Simulation summary

Q: What does WC give for Ta2MnRu3 (P4/mmm)?
A: The atomic volume is 14.9 Å³/atom.

Q: What does HISS+SOC give for IrPtNi2Al4 (R-3m)?
A: The mean density of states in a window of roughly ±0.2 eV centred on E_F is 0.280 states/eV per atom.

Task: estimate the r²SCAN result for Sc6O6SeS2 (P-31m).
Answer: density ρ 4.057 g/cm³, mean nearest-neighbour distance 2.231 Å, lattice parameter a 6.162 Å, cell length c 6.334 Å and mean bond length between the Sc site and its 4 nearest neighbours 2.127 Å

Q: What does PET-OMat-S (machine-learned potential) give for NbWOs6 (P-3m1)?
A: The c44 is 144.9 GPa, the Hill-averaged Poisson ratio is 0.287, the longitudinal wave velocity of the polycrystalline aggregate is 5.186 km/s, the transverse acoustic velocity v_T in polycrystalline form is 2.833 km/s and the Debye temperature from elastic constants is 381.1 K.